formula  case  theory  remark  I$_{IR}$ per cell (E ⊥ surface) [km/mol]
pristine Co(0001) slab  band of the antisymmetric Co-O stretch of O bonded to three Co and Mo (one mode per cell) at the reacting site after the step MoOCl4 → MoOCl3* + Cl*, 0.8 nm² surface cell  rev-vdW-DF2  not checked against measurements; the product may have lower forms  0.0